First-principles data

compound	space group	system	theory	result
TiRh2Al	Fm-3m	-	TM	N(E) within ~0.2 eV of EF 0.808 states/eV per atom; mean magnitude of the group velocity on the Fermi surface 2.618 10⁵ m/s
NaLi2CrO4	I-42m	P = 2.5 GPa	DFT (PBEsol)	N(E) within ~0.2 eV of EF 0.508 states/eV per atom; spin polarization ratio near the Fermi energy 100 %; maximum spin magnetic moment on a single atom 0.905 μ_B
MnRhAu	P4/nmm	-	LDA (VWN)	N(E) within ~0.2 eV of EF 0.962 states/eV per atom; spin polarization ratio near the Fermi energy 11.73 %; maximum spin magnetic moment on a single atom 3.355 μ_B
Au3B2	Imma	keeping the Ir3B2 lattice	r2SCAN meta-GGA	N(E) within ~0.2 eV of EF 0.325 states/eV per atom